compound & symmetry & case & theory & remark & result \\
\hline
(010) ordered Ag$_2$Se$_{0.5}$Te$_{0.5}$ surface & Pc & 4.3 Å thin film & DFT (r2SCAN) & - & computed energy band gap 1.57 eV \\
FeC2N2Te2 & C2/m & sheet, 2 layers & GLLB-SC & doubtful & computed lowest direct band-gap energy E$_{dir}$ 1.825 eV \\
niobium subcarbide & P$\bar{3}$m1 & neutral Va$_\text{Nb}$ center, supercell size: 27 atoms, chemical potential limit: C-rich & PET-OMat-S (machine-learned potential) & - & defect formation enthalpy ΔH$_f$ 3.41 eV \\
Ca4IBr7 & Cm & - & DFT (r2SCAN) & - & ρ 3.431 g/cm^3; mean NN distance 2.914 Å; lattice constant a 13.33 Å; lattice constant b 8.752 Å; cell parameter along the c axis 9.554 Å; conventional unit cell angle β 132.7 ° \\